amorphous InGaZnO4 of low density (5.24 g/cm³), Zn atom (bonded to 4 O; 2.98 Å from the defect) at interstitial H (charge -1; as a hydroxyl; nearest metals Ga at 2.5 Å, Zn at 2.5 Å, In at 2.7 Å, Zn at 3.0 Å and In at 3.1 Å) by DFT-r2SCAN (remark: such values missed their lab check; a learned potential made the glass; it may ionize in a larger cell; metals trap two of the electrons, and in HSE06 such forms are almost never as stable as charge +1; includes a lasting rearrangement of the glass) => quadrupole coupling C_Q of ⁶⁷Zn -20.6 MHz, field-gradient asymmetry η 0.74